First-principles data

Formula & Symmetry & System & Method & Remark & Result \\
\hline
Ti$_{5}$SnN$_{6}$ & #12 & (001) in-plane biaxial strain of +4.5% & GFN1-xTB (tight binding) & - & ΔE vs. the undeformed cell 35.07 meV atom⁻¹; average in-plane stress (tensile positive) 12.15 GPa \\
ordered Sc$_{0.5}$In$_{0.5}$N & #156 & (0001) in-plane biaxial strain of +0.75% & DFT-PBE & - & ΔE vs. the undeformed cell 1.109 meV atom⁻¹; average in-plane stress (tensile positive) 1.508 GPa \\
zinc-blende AlAs & F-43m & -1.5% biaxial strain in the (001) plane & CHGNet 0.3.0+D3(BJ) (machine-learned potential) & - & ΔE vs. the undeformed cell -0.864 meV atom⁻¹; average in-plane stress (tensile positive) 0.057 GPa \\
Cs$_{6}$AuCuO$_{2}$ & #187 & (0001) in-plane biaxial strain of +1% & DFT-PBEsol & - & ΔE vs. the undeformed cell 0.364 meV atom⁻¹ \\
Li2Ni3Ga & R-3m & +1% biaxial strain in the (10-10) plane & PET-OMat-S (machine-learned potential) & - & ΔE vs. the undeformed cell 1.479 meV atom⁻¹; average in-plane stress (tensile positive) 1.774 GPa \\
WMo$_{2}$N$_{3}$ & #187 & (11$\bar{2}$0) in-plane biaxial strain of -2% & PET-OMat-S (machine-learned potential) & - & ΔE vs. the undeformed cell 16.62 meV atom⁻¹; average in-plane stress (tensile positive) -13.26 GPa \\
Fe3Co & R-3m & +0.5% uniaxial strain along [11-20] & EAM (force field) & - & ΔE vs. the undeformed cell 0.023 meV atom⁻¹; uniaxial tensile stress (negative in compression) 0.197 GPa \\
SnPtS4 & P2/m & -2.25% biaxial strain in the (001) plane & MACE-MPA-0+D3(BJ) (machine-learned potential) & - & ΔE vs. the undeformed cell 6.433 meV atom⁻¹; average in-plane stress (tensile positive) -2.274 GPa \\
WNb3S7Se & P3m1 & +0.5% biaxial strain in the (0001) plane & PBE+D3(BJ) & - & ΔE vs. the undeformed cell 0.526 meV atom⁻¹; average in-plane stress (tensile positive) 1.171 GPa \\
NaSr$_{2}$LaTi$_{4}$O$_{12}$ & #111 & (001) in-plane biaxial strain of +1.6% & PET-OMat-S (machine-learned potential) & - & ΔE vs. the undeformed cell 5.487 meV atom⁻¹; average in-plane stress (tensile positive) 4.481 GPa \\
ordered CdSn$_{0.5}$Ge$_{0.5}$O$_{3}$ & #146 & (0001) in-plane biaxial strain of +0.8% & DFT-PBE & - & ΔE vs. the undeformed cell 1.400 meV atom⁻¹; average in-plane stress (tensile positive) 2.399 GPa \\
CuHgSBr & #51 & under biaxial strain of +3% in the (100) plane, other dimensions fixed & DFT (LDA) & - & ΔE vs. the undeformed cell 14.70 meV atom⁻¹; average in-plane stress (tensile positive) 3.304 GPa \\
ordered Mg$_{0.5}$Zn$_{0.5}$O & #156 & (0001) in-plane biaxial strain of +0.5% & MACE-MPA-0 (machine-learned potential) & - & ΔE vs. the undeformed cell 0.387 meV atom⁻¹; average in-plane stress (tensile positive) 1.004 GPa \\
trigonal Te & - & ε_[11$\bar{2}$0] = -1.5%, uniaxial & DFT-PBE & - & ΔE vs. the undeformed cell 0.548 meV atom⁻¹; uniaxial tensile stress (negative in compression) -0.337 GPa \\
ordered Ga$_{0.5}$Al$_{0.5}$Sb$_{0.75}$As$_{0.25}$ & #160 & (11$\bar{2}$0) in-plane biaxial strain of -0.5% & DFT-HSE06 & doubtful: it includes the strain energy of another functional's geometry & ΔE vs. the undeformed cell -1.725 meV atom⁻¹ \\
Si4GeC3 & P-43m & +2% uniaxial strain along [111] & PW91 & - & ΔE vs. the undeformed cell 4.931 meV atom⁻¹; uniaxial tensile stress (negative in compression) 6.005 GPa \\
SnNCl & P3m1 & -1% uniaxial strain along [1-100] & PBE+D3(BJ) & - & ΔE vs. the undeformed cell 0.520 meV atom⁻¹; uniaxial tensile stress (negative in compression) -0.878 GPa \\
Hg & #191 & ε_[0001] = -1.6%, uniaxial & DFT-PBE & - & ΔE vs. the undeformed cell 0.619 meV atom⁻¹; uniaxial tensile stress (negative in compression) -0.342 GPa \\
ordered Ge$_{0.25}$Si$_{0.75}$O$_{2}$ & #5 & under biaxial strain of -2.25% in the (001) plane, other dimensions fixed & PET-OMat-S+D3(BJ) (machine-learned potential) & - & ΔE vs. the undeformed cell 2.812 meV atom⁻¹; average in-plane stress (tensile positive) -1.503 GPa \\
GaB$_{5}$N$_{5}$P & #156 & (0001) in-plane biaxial strain of +1.2% & PET-OMat-S (machine-learned potential) & - & ΔE vs. the undeformed cell 3.692 meV atom⁻¹; average in-plane stress (tensile positive) 6.169 GPa \\
rutile TiO$_{2}$ & - & (100) in-plane biaxial strain of -1.5% & DFT-PBE & - & ΔE vs. the undeformed cell 4.792 meV atom⁻¹; average in-plane stress (tensile positive) -4.773 GPa \\
scheelite-type NaReO$_{4}$ & - & (001) in-plane biaxial strain of +2.4% & DFT-PBEsol & - & ΔE vs. the undeformed cell 1.462 meV atom⁻¹; average in-plane stress (tensile positive) 0.878 GPa \\
Ga$_{2}$AlP$_{3}$ & #156 & (11$\bar{2}$0) in-plane biaxial strain of +1% & DFT-PBE & - & ΔE vs. the undeformed cell 2.095 meV atom⁻¹; average in-plane stress (tensile positive) 1.694 GPa \\
bütschliite K$_{2}$CaC$_{2}$O$_{6}$ & - & under biaxial strain of -3% in the (10$\bar{1}$0) plane, other dimensions fixed & MACE-MPA-0 (machine-learned potential) & - & ΔE vs. the undeformed cell 9.097 meV atom⁻¹; average in-plane stress (tensile positive) -3.568 GPa \\
ordered WS$_{0.75}$Se$_{1.25}$ & #156 & under biaxial strain of +2% in the (0001) plane, other dimensions fixed & PET-MAD-S 1.6+D3(BJ) (machine-learned potential) & - & ΔE vs. the undeformed cell 12.82 meV atom⁻¹; average in-plane stress (tensile positive) 4.984 GPa \\
AgInBr$_{2}$ & #164 & under biaxial strain of +4.5% in the (0001) plane, other dimensions fixed & DFT-PBE & - & ΔE vs. the undeformed cell 16.98 meV atom⁻¹; average in-plane stress (tensile positive) 1.933 GPa \\
GeSi$_{2}$O$_{6}$ & #21 & (010) in-plane biaxial strain of +1% & DFT-PBEsol & - & ΔE vs. the undeformed cell 1.468 meV atom⁻¹; average in-plane stress (tensile positive) 1.758 GPa \\
ZrSnO4 & Cmmm & -3% biaxial strain in the (010) plane & rigid-ion Morse (force field) & - & ΔE vs. the undeformed cell 45.98 meV atom⁻¹; average in-plane stress (tensile positive) -21.26 GPa \\
CdCuZnTe$_{3}$ & #44 & +1% strain along [010], no Poisson relaxation & PET-MAD-S 1.6 (machine-learned potential) & - & ΔE vs. the undeformed cell 0.623 meV atom⁻¹; uniaxial tensile stress (negative in compression) 0.681 GPa \\
o-HfO$_{2}$ & #29 & +3% strain along [100], no Poisson relaxation & CHGNet 0.3.0+D3(BJ) (machine-learned potential) & - & ΔE vs. the undeformed cell 7.576 meV atom⁻¹; uniaxial tensile stress (negative in compression) 6.254 GPa \\
Ti3W3Al2C4 & P-3m1 & -2.25% biaxial strain in the (10-10) plane & PET-MAD-S 1.6 (machine-learned potential) & - & ΔE vs. the undeformed cell 15.11 meV atom⁻¹; average in-plane stress (tensile positive) -8.999 GPa \\
Sb3AsSe3 & R3m & +2.4% uniaxial strain along [1-100], other dimensions held & DFT (LDA) & - & ΔE vs. the undeformed cell 1.345 meV atom⁻¹; uniaxial tensile stress (negative in compression) 0.676 GPa \\